Simulation summary

HISS run on interstitial O in amorphous InGaZnO4 (cooled at 3 K/ps), at a site where it rests at charge 0 as a peroxide ion, with O bonded to Ga at 1.98 Å, In at 2.39 Å, In at 2.48 Å, and O bonded to Zn at 2.09 Å, Zn at 2.12 Å, Ga at 2.13 Å, Fermi level at the conduction band minimum, against ½O2 (remark: a learned potential made the glass; not checked against measurements, and a related check on crystals missed; one site in one model) finished: formation energy at charge 0 = 0.91 eV
r2SCAN+rVV10 on rev-vdW-DF2 geometries run on clean α-Al2O3(0001) surface, ordered monolayer of the phosphonic acid C12H24F3O3P (R-PO(OH)2 → RPO3H* + H*, R = 12,12,12-trifluorododecyl, H* on a surface anion), grafting density 2.56 molecules/nm², 1 per simulation cell (remark: not checked against measurements; protons moved, so the layer isn't quite the equation's product; includes a rearrangement of the surface) finished: ΔE_rxn per molecule (vs uncoated surface + gas, negative if favourable) = -5.49 eV
hybrid DFT (HSE06) run on monoclinic hafnium(IV) oxide [P21/c], interstitial Ag atom, in the most stable geometry along its diffusion pathway (remark: a rival form or path lies close; not checked against measurements) finished: relaxation volume in charge state +2 with the Fermi level at the valence band maximum = 11.7 Å³, relaxation volume for q = +2, EF at the CBM = 11.8 Å³
HSE06 on r2SCAN geometries run on amorphous multicomponent oxide with In, Ga and Zn cations in a mole ratio of 1:4:1, O atom (bonded to 1 In and 2 Ga; to 1 In and 3 Ga without the defect; 3.14 Å from the defect) at interstitial H (charge -1; as a hydroxyl; nearest metals Ga at 2.4 Å, Ga at 2.5 Å, Ga at 2.9 Å, In at 3.1 Å and Ga at 3.3 Å) (remark: such values missed their lab check; a learned potential made the glass; metals trap two of the electrons, and in HSE06 such forms are almost never as stable as charge +1; the sign means little, as η is near 1) finished: ¹⁷O quadrupole coupling C_Q (eQV_zz/h) = 4.12 MHz
DFT (r2SCAN) run on amorphous multicomponent oxide with In, Ga and Zn cations in a mole ratio of 3:1:2, In atom (bonded to 5 O; 3.28 Å from the defect) at interstitial H (charge -1; as H on metal; nearest metals Zn at 1.6 Å, Zn at 1.7 Å, Ga at 3.1 Å, In at 3.3 Å and In at 3.3 Å) (remark: such values missed their lab check, which had only other elements; a learned potential made the glass; usually not the lowest form at this charge) finished: indium-115 quadrupolar coupling C_Q = -417 MHz, electric-field-gradient (EFG) asymmetry η = 0.73
B2GP-PLYP-D3(BJ)//ωB97X-D3(BJ) run on the gas-phase dissociative electron attachment e⁻ + ZnMe(OCH2CF3) → Zn(OCH2CF3) + CH3⁻ (remark: not checked against measurements) finished: minimum energy thermochemically required for the reaction at 0 K = 3.21 eV
RPBE run on lithium metatantalate [R3c], LiNbO3 prototype, [2-1-13] tensile loading, all other stresses zero finished: true tensile stress at 6.9% strain = 7.02 GPa, true tensile stress at 7.5% strain = 6.71 GPa, true tensile stress at 10% strain = 4.92 GPa
harmonic transition-state theory on optB88-vdW//rev-vdW-DF2 run on *CHCHCHCHCCC → *CCHCHCHCCC + *H over Mo(110) (remark: the same calculation in rev-vdW-DF2 missed its lab check on barriers) finished: log10 of the forward rate constant in s⁻¹ at 200 °C = 9.5, log10 of the forward rate constant in s⁻¹ at 300 °C = 10.2, log10 of the forward rate constant in s⁻¹ at 400 °C = 10.7, log10 of the site-normalized backward rate constant in s⁻¹ at unit coverages, 300 °C = 5.4
r2SCAN-D4/SMD//B3LYP-D4 run on water-induced Si–Cl bond scission in the SiH(SiH3)2–Cl cluster model of post-halogen-etch Si in aqueous media, associative pathway in pure water, 3 extra explicit H2O (remark: this method missed its lab check; no saddle was found, so a constrained structure stands in for it) finished: free energy of the Si–O bond-forming transition state TS1 relative to the isolated reactants at 25 °C = 29.8 kJ/mol
DFT (r2SCAN) run on sulfur-decorated oxygen vacancy close to the a-Al2O3/bixbyite-In2O3(001) interface, at a depth of 0.1 Å in amorphous Al2O3 from interface 1 (remark: one site in one model; shallow levels aren't counted) finished: net charge of the most stable defect state at EF − EV = 0 in bixbyite In2O3 = 2 e, stable charge state with the Fermi level at the conduction band minimum of bixbyite In2O3 = 0.00 e
hybrid DFT (HSE06) run on cubic Y2O3 [Ia-3], H on O's site finished: r_min(H–Y), charge state q = +1 = 2.35 Å, H dopant offset from the lattice site at q = +1 = 0.03 Å, r_min(H–Y), charge state q = -1 = 2.28 Å, H dopant offset from the lattice site at q = -1 = 2.32 Å
PBE0-D3(BJ)//ωB97X-D3(BJ) run on electron-induced loss of a singly charged chlorine cation from gas-phase CoCl2(PH3) leaving neutral CoCl(PH3) and 2 free electrons (remark: not checked against measurements) finished: minimum energy thermochemically required for the reaction at 0 K = 16.43 eV
HSE06-D3//r2SCAN+rVV10 run on TiCl4 adsorption on GaN(10-10) bearing Ga–OH and N–H terminations, one per top atom, adsorbed without dissociation, 1.01/nm² (remark: not checked against measurements) finished: adsorption energy, negative when adsorption is favourable = -1.92 eV
DFT (r2SCAN) run on non-crystalline Ga2O3, Ga atom (neighbours O at 1.92, 1.94, 1.98 and 2.02 Å; H at 1.58 Å; nearest metal Ga at 3.00 Å; 1.58 Å from the defect) at interstitial H (charge -1; as H on metal; nearest metals Ga at 1.6 Å, Ga at 2.5 Å, Ga at 2.6 Å, Ga at 2.8 Å and Ga at 3.7 Å) (remark: such values missed their lab check; a learned potential made the glass; usually not the lowest form at this charge; includes a lasting rearrangement of the glass) finished: ⁷¹Ga C_Q = -34.3 MHz, electric-field-gradient (EFG) asymmetry η = 0.58
r2SCAN+rVV10 run on hydroxylated α-cristobalite SiO2(101) (single silanols, 4.9 OH/nm²), band of the symmetric C-H stretch of CH2 bonded to C and N (the lower in wavenumber of 2 such; one mode per cell) at the reacting site after the step O-H* + Hf(NEtMe)4 → O-Hf(NEtMe)3* + HNEtMe, 1.6 nm² supercell (remark: such values missed their lab check in r2SCAN+rVV10; the product may have lower forms) finished: harmonic wavenumber = 2916 cm⁻¹, fundamental frequency in the Morse oscillator model = 2778 cm⁻¹, harmonic wavenumber after deuteration (H → D) = 2122 cm⁻¹
optB88-vdW//rev-vdW-DF2 run on atomic H adsorbed on Si-terminated C54-TiSi2(111) precovered with 7.3 Cl per nm², 1.36 nm² surface supercell (remark: the same calculation in rev-vdW-DF2 missed its lab check on clean surfaces; the surface itself rearranges; the layer has a lower arrangement that the search missed; may include a further rebuilding of the surface) finished: formation energy relative to H2(g) = -0.41 eV, coverage-induced change in adsorption energy from the clean surface (positive if weaker) = -0.16 eV